Formula & Theory & d(C_ads–Ir_surf), shortest [Å] & r_max(C–C), adsorbate-internal bonds [Å] & Length of the C–H bond in the adsorbed state [Å] \\
\hline
CCHCHC on Ir(211) & rev-vdW-DF2 & 2.00 & 1.49 & 1.09 \\